First-principles data

Within HSE06 on r2SCAN geometries, an O atom (bonded to 2 Ga and 2 Zn; 3.29 Å from the defect) at interstitial H (charge +1; as a hydroxyl; nearest metals Zn at 2.5 Å, Zn at 2.5 Å, Zn at 2.5 Å, Zn at 2.8 Å and Zn at 2.8 Å) in Ga-Zn-O in the amorphous phase (Ga:Zn at. ratio 1:2) (remark: such values missed their lab check; a learned potential made the glass) is found to have a quadrupole coupling C_Q of ¹⁷O of 2.24 MHz.
Within r2SCAN+rVV10, the band of the antisymmetric C-H stretch of CH3 bonded to C (4 modes per cell) at the reacting site before the step ZnEt* → Zn* + Et* (earlier: ZnEt2 dissociates at its bond to Et) on bare Ir(111) surface (slab model with a cell area of 1.0 nm²) (remark: noisy force constants) is found to have a Cartesian force constant between the bond's two atoms (along the bond) of 28.6 eV/Å².